GaPdMg (P-6m2, hexagonal), neutral magnesium antisite on the gallium site, 36-atom supercell, referenced to the pure elements | DFT (PBEsol) | E_f 0.4 eV
Ag3PdLa4 (P4/mmm, tetragonal), (110) face, thickness t = 7.9 Å | r2SCAN+rVV10 | surface formation energy 1.0 J/m^2
Ga2AlBAs4 (Cm), C substituting for As (site 1 of 4), 1 in 36 | DFT-LDA | calculated maximum gap around the Fermi energy 0.577 eV | calculated E_LUMO − E_HOMO 0.000 eV
Mo2S2SeTe, As substituting for S (site 2 of 2) in a sheet, 12.5% As | r2SCAN+rVV10 (remark: doubtful) | EA 5.0 eV
CuCrS2 (R3m), (11-20) surface, 3.5 Å film | DFT (PBEsol) | largest single-site spin moment (m_max) 2.677 μB
Ti4Mn4Co4Sn3Ge (P-43m) | HSEsol | calculated band-gap energy 1.0 eV
AgCsF3 (C2/m, monoclinic), substitutional copper impurity at the silver site, 1-in-6 replacement | DFT (PBEsol) | density of electronic states g(E) within roughly 0.4 eV on either side of the Fermi level 0.256 states/eV per atom | spin polarization near EF 3.58 % | total magnetic moment per cell 0.104 μB
HfSc4Y (Amm2, orthorhombic), (110) face, thickness t = 8.3 Å | WC | work function 3.2 eV